Simulation summary

Calculations on the recoil ejection of F from the surface of (100) germanium substrate, originally bare with buckled dimers in a p(2×2) pattern, that has taken up 3.1 × 10¹⁴ HF/cm² (kick along the outward normal to the F atom, which has 1 F-Ge bond to the surface and is outermost, 1.28 nm² cell at 0 K) with DFT (r2SCAN) (remark: Bader's method divides the host's own bonds unreliably) yield a mean Bader charge of the Ge bonded to it (before the kick) of 0.62 e.